DFT results

Compound	Space group	Functional	V/N [Å³/atom]
NaSrTa2O6	Cmmm	DFT (LDA)	12